First-principles data

| Compound | Case | Theory | Remark | Isotropic ⁷⁷Se hyperfine coupling a [MHz] | Axial ⁷⁷Se hyperfine coupling b (A∥ = a + 2b) [MHz] |
|---|---|---|---|---|---|
| silicon | Se–Zn defect pair (SeSi–ZnSi), charge +1, spin 1/2, about Cs symmetry, nucleus: Se with 3 Si at 2.44 to 2.45 Å and 1 Zn at 2.62 Å, part of the defect, 3.99 Å from the atom with the most spin | r2SCAN on HSE06 geometries | probably depends on the cell's size; the isotropic part lacks core polarization; in a test radical the isotropic part was over 25% off the all-electron value | -4.09 | 3.00 |
| indium phosphide | Se–vacancy defect pair (SeP–VIn), charge -1, spin 1/2, about Cs symmetry, nucleus: Se with 3 In at 2.64 to 2.66 Å, part of the defect, 4.17 Å from the atom with the most spin | r2SCAN on HSE06 geometries | the isotropic part lacks core polarization; in a test radical the isotropic part was over 25% off the all-electron value | 2.08 | 1.69 |